Computed values

formula; symmetry; system; theory; remark; surface energy [J/m²]
WMo2; Cmmm; (010) surface, 13.2 Å film; EAM (force field); -; 2.46
AuCu4Al5; Cm; (0 1 0) facet, film thickness 8.2 Å; BLYP; doubtful: it includes the strain energy of another functional's geometry; 0.79
MgCdSSe; P3m1; (11-20) surface, 12.5 Å film; revPBE; doubtful: it includes the strain energy of another functional's geometry; 0.25
PbCdTe2; R-3m; (11-20) facet, film thickness 4.5 Å; DFT-PBE; -; 0.11